First-principles data

compound; space group; theory; cell volume per atom [Å³/atom]
BAlAsSb; R3m, No. 160; r2SCAN+D3(BJ); 20.4